DFT results

1. initially bare Cu(110), after adsorbing 11.2 N per nm², reaction NH3(g) → N(surface) + 3/2 H2(g), 0.72 nm² cell: r2SCAN+rVV10 (remark: this method missed its lab check; a rebuilt layer, which a real surface needn't reach) average reaction energy from zero to this coverage 1.51 eV
2. amorphous In-Ga-Zn oxide (In:Ga:Zn = 1:3:6), Zn atom (bonded to 4 O; 2.94 Å from the defect) at an O vacancy holding two H (charge +2; as one H on metal and a hydroxyl; the missing O was bonded to 1 Ga and 3 Zn; nearest metals Ga at 1.8 Å, Zn at 2.1 Å, Zn at 2.3 Å, Zn at 2.8 Å and Zn at 3.3 Å): DFT-r2SCAN (remark: such values missed their lab check; a learned potential made the glass; the structure isn't a minimum in HSE06) electric quadrupole interaction constant C_Q(⁶⁷Zn) -33.2 MHz, electric field gradient asymmetry parameter 0.73
3. Si-I, H_i defect, total magnetic moment 1 μB for q = 0 and 0 μB for q = -1, metastable configuration at q = 0: DFT-r2SCAN (remark: one charge is never the lowest (negative U); such energies were too low in their lab check) vertical transition energy for radiative electron capture, initial charge state 0 0.35 eV, vertical electron photoionization energy of the defect in charge state -1 0.60 eV, Eem^vert (h⁺ capture, initial q = -1) 0.17 eV, E_opt (vertical), hole photoionization to the valence band from charge 0 0.43 eV
4. initially clean InP(110) with 6.1 adsorbed HCl molecules per nm², 1.47 nm² surface cell: r2SCAN+rVV10 (remark: a rebuilt layer, which a real surface needn't reach) average Bader charge before modification on lifted surface P bonded to 2 added H -0.82 e, average Bader atomic charge after the modification, for lifted surface P bonded to 2 of the added H 0.78 e, average pre-modification P–In bond distance over the unbroken backbonds of lifted surface P coordinated to 2 added H 2.509 Å, average length of the intact P–In back bonds after surface modification (lifted surface P bonded to 2 added H) 2.600 Å
5. α-quartz GeO2, B_Ge defect, Δμi = 0 for all elements, relative to the elemental phases: DFT-HSE06 (remark: not checked against measurements) E_form (EF at midgap) 0.12 eV, lowest-formation-energy charge state at midgap -1 e, charge-state +1 formation energy (EF at the VB maximum) 0.11 eV, charge-state 0 formation energy (EF at the VB maximum) 0.91 eV, charge-state -1 formation energy (EF at the VB maximum) 3.04 eV
6. ZnGaInO4 in P2/m, F_O-F_i, Ga and Zn ordered in rows, charge +2, spin 1, on the O site with 2 Ga and 2 Zn at a mean 1.99 Å, about C1 symmetry, nucleus: Zn with 5 O at 1.96 to 2.13 Å, 5.05 Å from the atom with the most spin: PBEsol on HSE06 geometries (remark: the defect's images may have set the spin's place; the isotropic part lacks core polarization) isotropic hyperfine coupling constant of ⁶⁷Zn -8.83 MHz, axial hyperfine parameter b(⁶⁷Zn) (where A∥ = a + 2b) 1.54 MHz
7. NbS in P-6m2: r2SCAN + Boltzmann transport (remark: this method missed its lab check) ρph along the a axis at 673 K 56.2 μΩ-cm, c-axis phonon-limited resistivity at 673 K 31.5 μΩ-cm, phonon-limited electrical resistivity at 673 K, averaged over directions 44.5 μΩ-cm
8. porous carbon-doped oxide (SiCOH) with a methyl-to-silicon ratio of 2:3 (Si27C18O45H54 supercell), one Ne atom, static, min.-energy site, 1 cell, d(center–nearest atom) = 3 Å in pristine glass, min. contact d(Ne···H) = 2.99 Å: r2SCAN+rVV10 (remark: the glass is a bond-switching model) Bader effective charge of neon -0.01 e, maximum atomic displacement of the glass 0.03 Å, glass strain energy 0.00 eV